Calculations on Ag3ZnIn (space group P-1) with r²SCAN yield a formation energy per atom of -0.02 eV atom⁻¹. Calculations on Ag2FeI4 (space group I-42m) with HSE06 yield a calculated minimum direct energy gap of 2.96 eV. With r²SCAN, we obtain for Ag2MgGeO4 (space group Pc) a bulk modulus B of 97 GPa. Calculations on ErIrGe2 (space group Immm) with r²SCAN yield a D_calc of 11.26 g/cm3, an E_hull (compound itself excluded from the hull) of -19 meV/atom and a density of states at the Fermi energy of 0.29 per eV per atom. Calculations on Zr5ZnSb3 (space group P63/mcm) with the Boltzmann equation for a metal (r²SCAN, scaled by Ziman's formula, with PBEsol's spin-orbit correction) yield a ρph(77 K) from Ziman's formula (r2SCAN, with any SOC correction) of 8.14 micro-ohm cm. Calculations on the BaAu5(21-31) surface (space group P6/mmm) with r²SCAN+rVV10 yield a γ_surf of 1.01 J/m^2. With r²SCAN, we obtain for Ba3P6O6N8 (space group P-3) an ε∞ (r2SCAN) of 3.55. With r²SCAN+rVV10, we obtain for AgGa3As2Se2 (space group P-4m2) a G-modulus of 27 GPa and an elastic modulus of 72 GPa.